Task: estimate the DFT-HSE06 result for LuIn2 [P6/mmm].
Answer: mean atomic volume 24.5 Å³ per atom

Task: estimate the r²SCAN+SOC result for tetragonal Mo-Fe-Ir compound MoFeIr₂ [P4/mmm] (uniaxial strain ∥ [001]: +1.2%).
Answer: mean atomic volume 13.6 Å³ per atom

Q: What does PET-MAD-S 1.6 (machine-learned potential) give for Ga3B2As4Sb [Cm]?
A: The θD^el is 399.3 K.

Q: What does BEEF-vdW give for orthorhombic La-Pd-Zn compound LaPdZn [Pnma] (uniaxial strain ∥ [001]: +1%)?
A: The electronic density of states near the Fermi level (within about 0.4 eV) is 0.679 states/eV per atom.